First-principles data

PbSnSe2 (space group R-3m) by DFT-LDA => bulk modulus 59 GPa
Ta6CN2 (space group P312), -1.2% uniaxial strain along [0001] by DFT-LDA => density of states within about 0.2 eV of the Fermi level 0.290 states/eV per atom, energy relative to the unstrained cell 2.495 meV/atom, uniaxial stress, positive in tension -5.111 GPa